{"formula": "α-cristobalite SiO2(101) with 4.9 single silanols per nm²", "case": "reaction O-Ti(C5H5)(NMe2)2* + NH3 → O-Ti(C5H5)(NH2)(NMe2)* + HNMe2 (co-reactant's ligand exchange; following O-H* + TiCp(NMe2)3 → O-Ti(C5H5)(NMe2)2* + HNMe2; the grafted Ti is bonded to one O of the surface), 1.63 nm² cell", "xc": "transition-state theory on r2SCAN+rVV10", "remark": "this method missed its lab check on barriers; a higher saddle may lie on the way", "log10 of the rate constant of crossing the barrier in s⁻¹ (from the adsorbed state, 300 °C)": 3.8, "log10 of the rate constant of crossing the barrier in s⁻¹ (from the adsorbed state, 400 °C)": 4.9}